Simulation summary

| crystal | system | theory | remark | ΔE relative to the polar Pca2_1 phase [meV per formula unit] |
|---|---|---|---|---|
| Y/Mo co-substituted Hf0.5Zr0.5O2 (monoclinic, P21/c) with cation fractions of 12.5% and 6.25%, respectively | 0 GPa, Hf13Zr13Y4Mo2O64 quasirandom supercell, single configuration | LDA | not checked against measurements | -33.5 |
| orthorhombic antipolar Hf0.5Zr0.5O2 (space group No. 61, Pbca) containing germanium on 3.12% and titanium on 3.12% of its cation sites | 0 GPa, Hf15Zr15GeTiO64 quasirandom supercell, single configuration | PBEsol | not checked against measurements | -3.0 |
| orthorhombic antipolar HfO2 (space group No. 61, Pbca) containing yttrium on 12.5% and molybdenum on 6.25% of its cation sites | 0 GPa, Hf26Y4Mo2O64 quasirandom supercell, single configuration | PBEsol | not checked against measurements | -5.5 |
| Sr-doped antipolar Pbca HfO2 (Sr on 6.25% of cation sites, compensating vacancies on 3.12% of O sites) with the dopants filling adjacent cation planes normal to the polar-phase c axis one after another | fully relaxed Hf30Sr2O62 supercell | HSE06 on r2SCAN+rVV10 geometries | not checked against measurements | -5.8 |
| tetragonal (P42/nmc) ZrO2 with V on 6.25% of the cation sites and N on 3.12% of the anion sites | stress-free, one quasi-random Zr30V2O62N2 cell | PBEsol | the same calculation in r2SCAN+rVV10 missed its lab check | 3.0 |
| europium-doped ZrO2, monoclinic P21/c polymorph, 12.5% cation-site substitution, 3.12% of O sites vacant as compensation | 0 GPa, Zr28Eu4O62 quasirandom supercell, single configuration | PBEsol | not checked against measurements; a more distorted form of the stress-free polar phase is lower | -36.9 |
| Sc,W:Hf0.5Zr0.5O2, orthorhombic Pbcn, 12.5% Sc + 6.25% W on cation sites | 0 GPa, Hf13Zr13Sc4W2O64 quasirandom supercell, single configuration | PBEsol | not checked against measurements | 47.5 |
| orthorhombic antipolar HfO2 (space group No. 61, Pbca) containing barium on 6.25% and tungsten on 6.25% of its cation sites | 0 GPa, Hf28Ba2W2O64 quasirandom supercell, single configuration | LDA | not checked against measurements | -15.0 |
| tetragonal P42/nmc Hf0.5Zr0.5O2 with Tm substituting 6.25% of the cation sites and charge-compensating vacancies on 1.56% of the O sites | 0 GPa, Hf15Zr15Tm2O63 quasirandom supercell, single configuration | PBEsol | the same calculation in r2SCAN+rVV10 missed its lab check | 19.6 |
| tetragonal (P42/nmc) HfO2 with Tb on 12.5% of the cation sites and compensating vacancies on 3.12% of the O sites | stress-free, one quasi-random Hf28Tb4O62 cell | PBEsol | the same calculation in r2SCAN+rVV10 missed its lab check; the tetragonal cell is distorted, and is tetragonal only on average | -11.7 |
| tetragonal P42/nmc Hf0.5Zr0.5O2 with Tb substituting 6.25% of the cation sites and charge-compensating vacancies on 1.56% of the O sites | 0 GPa, Hf15Zr15Tb2O63 quasirandom supercell, single configuration | PBEsol | the same calculation in r2SCAN+rVV10 missed its lab check | 17.5 |
| strontium-doped Hf0.25Zr0.75O2, monoclinic P21/c polymorph, 6.25% cation-site substitution, 3.12% of O sites vacant as compensation | 0 GPa, Zr23Hf7Sr2O62 quasirandom supercell, single configuration | r²SCAN | not checked against measurements | -29.0 |
| HfO2 (monoclinic, P21/c) with anion-site fractions of 1.56% N and 1.56% H | fully relaxed Hf32O62NH supercell | HSE06 on r2SCAN+rVV10 geometries | not checked against measurements | -77.5 |
| Al-doped antipolar Pbca ZrO2 (Al on 6.25% of cation sites, compensating vacancies on 1.56% of O sites) with the dopants filling adjacent cation planes normal to the polar-phase c axis one after another | fully relaxed Zr30Al2O63 supercell | PBEsol | not checked against measurements | 1.9 |
| cation-anion co-doped m-Hf0.5Zr0.5O2 (P21/c), Sc on 6.25% of cation sites, Cl on 3.12% of anion sites | 0 GPa, Hf15Zr15Sc2O62Cl2 quasirandom supercell, single configuration | r²SCAN | not checked against measurements | -58.3 |
| tetragonal (P42/nmc) HfO2 with La on 6.25% of the cation sites and V on 6.25% of the cation sites | stress-free, one quasi-random Hf28La2V2O64 cell | LDA | the same calculation in r2SCAN+rVV10 missed its lab check; the tetragonal cell is distorted, and is tetragonal only on average | -22.6 |
| cation-anion co-doped m-ZrO2 (P21/c), Al on 3.12% of cation sites, H on 1.56% of anion sites | 0 GPa, Zr31AlO63H quasirandom supercell, single configuration | HSE06 on r2SCAN+rVV10 geometries | not checked against measurements | -60.3 |
| antipolar orthorhombic (Pbca) HfO2 with Se on 3.12% of the anion sites | stress-free, Hf32O62Se2 cell | LDA | not checked against measurements | -22.7 |
| tetragonal (P42/nmc) Hf0.25Zr0.75O2 with Al on 12.5% of the cation sites and compensating vacancies on 3.12% of the O sites | stress-free, one quasi-random Zr21Hf7Al4O62 cell | r2SCAN+rVV10 | this method missed its lab check; a more distorted form of the stress-free polar phase is lower; the tetragonal cell is distorted, and is tetragonal only on average | -63.4 |
| antipolar orthorhombic HfO2 (space group Pbca) in which yttrium substitutes for 3.12% of the cations and hydrogen for 1.56% of the anions | 0 GPa, Hf31YO63H quasirandom supercell, single configuration | HSE06 on r2SCAN+rVV10 geometries | not checked against measurements | -11.0 |
| HfO2 (monoclinic, P21/c) with an S anion-site fraction of 1.56% | fully relaxed Hf32O63S supercell | r²SCAN | not checked against measurements | -61.4 |
| tetragonal (P42/nmc) ZrO2 with Ge on 3.12% of the cation sites and Ti on 3.12% of the cation sites | stress-free, one quasi-random Zr30GeTiO64 cell | LDA | the same calculation in r2SCAN+rVV10 missed its lab check | -15.7 |
| cation-anion co-doped m-Hf0.5Zr0.5O2 (P21/c), Sc on 3.12% of cation sites, F on 1.56% of anion sites | 0 GPa, Zr16Hf15ScO63F quasirandom supercell, single configuration | r2SCAN+rVV10 | not checked against measurements | -37.7 |
| ZrO2 + 12.5 at.% Tm (cation basis), orthorhombic Pbca, antipolar, with 3.12% of O sites empty to balance the dopant charge | 0 GPa, Zr28Tm4O62 quasirandom supercell, single configuration | LDA | not checked against measurements | -9.2 |
| tetragonal (P42/nmc) Hf0.5Zr0.5O2 with Si on 6.25% of the cation sites and Ce on 6.25% of the cation sites | stress-free, one quasi-random Hf14Zr14Si2Ce2O64 cell | HSE06 on r2SCAN+rVV10 geometries | the same calculation in r2SCAN+rVV10 missed its lab check; the tetragonal cell is distorted, and is tetragonal only on average | -69.1 |
| orthorhombic antipolar Hf0.5Zr0.5O2 (space group No. 61, Pbca) containing zinc on 3.12% and tungsten on 3.12% of its cation sites | 0 GPa, Hf15Zr15ZnWO64 quasirandom supercell, single configuration | HSE06 on r2SCAN+rVV10 geometries | not checked against measurements | -8.5 |
| antipolar orthorhombic (Pbca) ZrO2 with N on 1.56% of the anion sites and F on 1.56% of the anion sites | fully relaxed Zr32O62NF supercell | r2SCAN+rVV10 | not checked against measurements | -12.2 |
| antipolar orthorhombic (Pbca) Hf0.5Zr0.5O2 with Y on 3.12% of the cation sites and H on 1.56% of the anion sites | stress-free, one quasi-random Zr16Hf15YO63H cell | r²SCAN | not checked against measurements | -10.0 |
| tetragonal Hf0.5Zr0.5O2 in P42/nmc with Al at 6.25% and Gd at 6.25% of the cation sites and O vacancies at 3.12% of the O sites for charge neutrality | 0 GPa, Hf14Zr14Al2Gd2O62 quasirandom supercell, single configuration | r²SCAN | the same calculation in r2SCAN+rVV10 missed its lab check; the tetragonal cell is distorted, and is tetragonal only on average | -55.2 |
| tetragonal (P42/nmc) Hf0.5Zr0.5O2 with S on 1.56% of the anion sites | 0 GPa, Hf16Zr16O63S quasirandom supercell, single configuration | r2SCAN+rVV10 | this method missed its lab check | 59.1 |
| cation-anion co-doped m-HfO2 (P21/c), Al on 6.25% of cation sites, H on 3.12% of anion sites | 0 GPa, Hf30Al2O62H2 quasirandom supercell, single configuration | HSE06 on r2SCAN+rVV10 geometries | not checked against measurements | -60.3 |
| monoclinic (P21/c) ZrO2 with Al on 12.5% of the cation sites and compensating vacancies on 3.12% of the O sites, with the dopants filling adjacent cation planes in turn, normal to the polar phase's b axis | stress-free, Zr28Al4O62 cell | r²SCAN | not checked against measurements; the polar phase is strongly distorted; the monoclinic phase is strongly distorted | -48.7 |